| compound | symmetry | system | functional | remark | isotropic ²⁹Si hyperfine parameter A_iso [MHz] | ²⁹Si dipolar hyperfine coupling T (A∥ = a_iso + 2T) [MHz] |
|---|---|---|---|---|---|---|
| β-N4Si3 | - | Hf_Si defect, charge -1, spin 1/2, about Cs symmetry, nucleus: Si with 4 N at 1.67 to 1.77 Å, 2.95 Å from the atom with the most spin | HSE06 hybrid DFT | the isotropic part lacks core polarization | -17.4 | -0.71 |
| diamond cubic Si | - | Zn_i defect, charge +1, spin 1/2, about Td symmetry, nucleus: Si with 4 Si at 2.35 to 2.36 Å, 4.72 Å from the atom with the most spin, mean of 4 alike | PBEsol on HSE06 geometries | probably depends on the cell's size; the isotropic part lacks core polarization | -17.9 | -0.20 |
| 4H-CSi | - | (B_C–B_C) defect complex, 4H polytype, charge +1, spin 1/2, on the quasi-cubic site of C and the quasi-cubic site of C, about C1 symmetry, nucleus: Si with 3 C at 1.88 to 1.89 Å and 1 B at 1.95 Å, 3.46 Å from the atom with the most spin | DD-PBE0 on HSE06 geometries | probably depends on the cell's size; the isotropic part lacks core polarization | 10.7 | -3.57 |
| alpha-quartz SiO2 | P3221 | C on Si's site next to interstitial O, charge +1, spin 1/2, about C1 symmetry, nucleus: Si with 4 O at 1.59 to 1.71 Å, 2.44 Å from the atom with the most spin | r2SCAN on HSE06 geometries | the isotropic part lacks core polarization | 10.8 | -0.60 |
| zinc-blende GeSi | - | V_Ge defect, an ordered alloy, charge -3, spin 1/2, about C2v symmetry, nucleus: Si with 3 Ge at 2.44 to 2.46 Å, 3.1 Å from the atom with the most spin, mean of 2 alike | r2SCAN on HSE06 geometries | a lower, rearranged state exists; the state is in doubt; rough, as it's sensitive to the k-mesh; the isotropic part lacks core polarization | 27.8 | 0.14 |
| sinoite (N2OSi2) | - | Ti_Si defect, charge -2, spin 1, about C1 symmetry, nucleus: Si with 3 N at 1.64 to 1.76 Å and 1 O at 1.65 Å, 2.98 Å from the atom with the most spin, mean of 2 alike | PBEsol on HSE06 geometries | this charge is never the stable one; the ground state is unsure; the isotropic part lacks core polarization | -13.0 | 0.68 |